{"formula": "KCu2NbS4", "sg": "Ama2", "xc": "DFT-PBE", "formation energy [eV per atom]": -0.86}
{"formula": "NaTl₂BiF₆", "sg": "C2/m, No. 12", "xc": "r2SCAN+rVV10", "formation energy [eV per atom]": -2.40}